Simulation summary

DFT (r2SCAN) gives Pd$_{6}$PaLi (P4/mmm) a resistivity times mean free path of 21.0 10⁻¹⁶ Ω m², a resistivity times mean free path, along the best axis of 20.0 10⁻¹⁶ Ω m², a resistivity times mean free path, along the worst axis of 23.4 10⁻¹⁶ Ω m² and a spin polarisation of the current, negative for the minority spin of 0.00 %. DFT (r2SCAN) gives Zr$_{5}$BSb$_{3}$ (P6$_{3}$/mcm) a resistivity times mean free path of 33.7 10⁻¹⁶ Ω m², a resistivity times mean free path, along the best axis of 25.4 10⁻¹⁶ Ω m², a resistivity times mean free path, along the worst axis of 40.3 10⁻¹⁶ Ω m² and a spin polarisation of the current, negative for the minority spin of 0.00 %. DFT (r2SCAN) gives Ti4N3 (R-3m) a resistivity times mean free path of 13.7 10⁻¹⁶ Ω m², a resistivity times mean free path, along the best axis of 11.3 10⁻¹⁶ Ω m², a resistivity times mean free path, along the worst axis of 15.2 10⁻¹⁶ Ω m² and a spin polarisation of the current, negative for the minority spin of 0.00 %. r²SCAN+rVV10 predicts that Bi$_{2}$Ca (Cmcm) has a resistivity times mean free path of 21.9 10⁻¹⁶ Ω m², a resistivity times mean free path, along the best axis of 14.6 10⁻¹⁶ Ω m², a resistivity times mean free path, along the worst axis of 87.1 10⁻¹⁶ Ω m² and a spin polarisation of the current, negative for the minority spin of 0.00 %. DFT (r2SCAN) predicts that ZnTi$_{4}$N$_{2}$ (Cmcm) has a resistivity times mean free path of 19.8 10⁻¹⁶ Ω m², a resistivity times mean free path, along the best axis of 11.3 10⁻¹⁶ Ω m², a resistivity times mean free path, along the worst axis of 46.2 10⁻¹⁶ Ω m² and a spin polarisation of the current, negative for the minority spin of 0.00 %. DFT (r2SCAN) predicts that CoZrGe (Pnma) has a resistivity times mean free path of 21.7 10⁻¹⁶ Ω m², a resistivity times mean free path, along the best axis of 18.9 10⁻¹⁶ Ω m², a resistivity times mean free path, along the worst axis of 26.3 10⁻¹⁶ Ω m² and a spin polarisation of the current, negative for the minority spin of 0.00 %. DFT (r2SCAN) predicts that In$_{5}$MgO$_{8}$ (F$\bar{4}$3m) has a resistivity times mean free path of 43.3 10⁻¹⁶ Ω m², a resistivity times mean free path, along the best axis of 43.3 10⁻¹⁶ Ω m², a resistivity times mean free path, along the worst axis of 43.3 10⁻¹⁶ Ω m² and a spin polarisation of the current, negative for the minority spin of 0.00 %. DFT (r2SCAN) gives Ta$_{3}$TiB$_{4}$ (Pmm2) a resistivity times mean free path of 18.1 10⁻¹⁶ Ω m², a resistivity times mean free path, along the best axis of 13.1 10⁻¹⁶ Ω m², a resistivity times mean free path, along the worst axis of 24.1 10⁻¹⁶ Ω m² and a spin polarisation of the current, negative for the minority spin of 0.00 %. r²SCAN+rVV10 predicts that Ba4Sn2Bi5 (P2/m) has a resistivity times mean free path of 27.5 10⁻¹⁶ Ω m², a resistivity times mean free path, along the best axis of 21.7 10⁻¹⁶ Ω m², a resistivity times mean free path, along the worst axis of 45.8 10⁻¹⁶ Ω m² and a spin polarisation of the current, negative for the minority spin of 0.00 %. DFT (r2SCAN) gives α-tantalum hemicarbide a resistivity times mean free path of 22.0 10⁻¹⁶ Ω m², a resistivity times mean free path, along the best axis of 19.5 10⁻¹⁶ Ω m², a resistivity times mean free path, along the worst axis of 23.6 10⁻¹⁶ Ω m² and a spin polarisation of the current, negative for the minority spin of 0.00 %. DFT (r2SCAN) predicts that Sc4TiN5 (I4/m) has a resistivity times mean free path of 19.7 10⁻¹⁶ Ω m², a resistivity times mean free path, along the best axis of 17.5 10⁻¹⁶ Ω m², a resistivity times mean free path, along the worst axis of 21.0 10⁻¹⁶ Ω m² and a spin polarisation of the current, negative for the minority spin of 0.00 %. DFT (r2SCAN) gives Al11Se16 (P-4m2) a resistivity times mean free path of 60.0 10⁻¹⁶ Ω m², a resistivity times mean free path, along the best axis of 55.8 10⁻¹⁶ Ω m², a resistivity times mean free path, along the worst axis of 70.7 10⁻¹⁶ Ω m² and a spin polarisation of the current, negative for the minority spin of 0.00 %. DFT (r2SCAN) gives In$_{2}$MgLi$_{5}$ (R$\bar{3}$m) a resistivity times mean free path of 11.7 10⁻¹⁶ Ω m², a resistivity times mean free path, along the best axis of 11.2 10⁻¹⁶ Ω m², a resistivity times mean free path, along the worst axis of 12.8 10⁻¹⁶ Ω m² and a spin polarisation of the current, negative for the minority spin of 0.00 %. DFT (r2SCAN) gives AlFeSi (P4mm) a resistivity times mean free path of 16.7 10⁻¹⁶ Ω m², a resistivity times mean free path, along the best axis of 15.9 10⁻¹⁶ Ω m², a resistivity times mean free path, along the worst axis of 18.6 10⁻¹⁶ Ω m² and a spin polarisation of the current, negative for the minority spin of 0.00 %. DFT (r2SCAN) predicts that TaCo3Ga2 (P-3m1) has a resistivity times mean free path of 40.5 10⁻¹⁶ Ω m², a resistivity times mean free path, along the best axis of 39.7 10⁻¹⁶ Ω m², a resistivity times mean free path, along the worst axis of 40.9 10⁻¹⁶ Ω m² and a spin polarisation of the current, negative for the minority spin of 88 %. DFT (PBEsol) predicts that Pr₂PdGa₇ (P4̄m2) has a resistivity times mean free path of 21.6 10⁻¹⁶ Ω m², a resistivity times mean free path, along the best axis of 18.8 10⁻¹⁶ Ω m², a resistivity times mean free path, along the worst axis of 30.8 10⁻¹⁶ Ω m² and a spin polarisation of the current, negative for the minority spin of 0.00 %. DFT (r2SCAN) predicts that Nb3Te2 (I4/mmm) has a resistivity times mean free path of 18.1 10⁻¹⁶ Ω m², a resistivity times mean free path, along the best axis of 12.7 10⁻¹⁶ Ω m², a resistivity times mean free path, along the worst axis of 127.9 10⁻¹⁶ Ω m² and a spin polarisation of the current, negative for the minority spin of 0.00 %. DFT (r2SCAN) predicts that AgDySi (P$\bar{6}$2m) has a resistivity times mean free path of 91.6 10⁻¹⁶ Ω m², a resistivity times mean free path, along the best axis of 60.8 10⁻¹⁶ Ω m², a resistivity times mean free path, along the worst axis of 122.7 10⁻¹⁶ Ω m² and a spin polarisation of the current, negative for the minority spin of 0.00 %.